| crystal | space group | case | functional | remark | effective mass of electrons [m0] |
|---|---|---|---|---|---|
| Pb5S2SeTe2 | #107 | (110) in-plane biaxial strain of +1% | AK13 | - | 0.47 |
| C10H18Br2N4S2Sn | P-1 | +2.4% uniaxial strain along [010] | r²SCAN+D3(BJ) | doubtful: the cells may differ in a second way, such as a distortion that only some of them made, so their differences needn't come from the stated change | 2.49 |
| C11H17NO3 | #1 | [001] axis strained by +1.5%, remaining dimensions unchanged | r²SCAN+D3(BJ) | doubtful | 5.05 |
| ordered PbS0.5Se0.5 | - | nanosheet, under an in-plane biaxial strain of -1.6% | DFT (LDA) | doubtful | 0.12 |
| C14H8S2 | #14 | - | r²SCAN+D3(BJ) | - | 2.18 |
| ScGeTaO6 | #102 | - | OFR2 | - | 1.07 |
| C4H10F4GeS2 | P21/c | at 6 GPa | DFT-PBEsol | - | 1.66 |
| Cs4Pd2Te3Se | #12 | Cm-ordered, unlike-pair fraction 0% | r²SCAN+rVV10 | - | 0.71 |
| Mg3Pb3Se2Te4 | #156 | - | DFT (LDA) | - | 0.65 |
| HfPt2Se3Te3 | #8 | - | MS1 | doubtful: the gap is so narrow that the bands may be inverted | 0.35 |
| ZrSnPtS6 | #156 | (0001) in-plane biaxial strain of -0.5% | HSE06+D3 | - | 0.59 |
| C24H16N2 | #14 | - | rVV10 | doubtful: the cell isn't fully relaxed | 3.69 |
| ordered Ga0.2Al0.8As | #119 | - | vdW-DF-C09 | doubtful | 0.32 |
| Ag3NO3Se | #161 | [1-100] axis strained by +1.5%, remaining dimensions unchanged | DFT-PBEsol | - | 0.53 |
| CdSiP2 | P-4m2 | - | DFT-PBEsol | - | 0.23 |
| CF4 | #36 | under an applied pressure of 2 GPa | mTASK | - | 0.84 |
| B8P6SbAs | #38 | - | DFT-PBEsol | - | 0.30 |
| GeS2 | P42/nmc | at 4 GPa | HSE06+D3 | - | 0.25 |
| MgCd4Zn3S8 | #156 | -0.8% [0001] uniaxial strain | DFT-r2SCAN | - | 0.20 |
| C4H10N4O2 | #14 | - | r²SCAN+D3(BJ) | - | 2.67 |
| C2N2Te | #64 | under an applied pressure of 3 GPa | HSE06+D3 | - | 0.78 |
| MgMn2NbO6 | #1 | - | DFT-PBEsol | - | 2.18 |
| double perovskite Ca3WO6 | - | -1.2% [100] uniaxial strain | DFT-PBEsol | - | 1.10 |
| SnC | R3m | - | DFT-r2SCAN | - | 0.09 |
| Rb2Hg3Pb2S8 | #2 | - | AM05 | - | 0.47 |
| CaAg2Se2 | #164 | - | DFT-HSE06 | - | 0.15 |
| ScGe2SbTe5 | #156 | - | r²SCAN+rVV10 | doubtful: two programs disagree under rev-vdW-DF2 | 0.38 |
| La2AlLuO6 | Pm | +2% uniaxial strain along [001], other dimensions held | WC | - | 0.54 |
| C12H24N2S2 | #2 | under an applied pressure of 4.5 GPa | r²SCAN+D3(BJ) | - | 2.50 |
| SnPt2S3Se3 | #156 | (0001) in-plane biaxial strain of -1.6% | DFT (LDA) | - | 0.46 |
| Mg4ZnCdO6 | #5 | +1% [010] uniaxial strain | DFT-HSE06 | - | 0.30 |
| C6Br6 | #14 | (100) in-plane biaxial strain of -1.5% | rVV10 | - | 0.55 |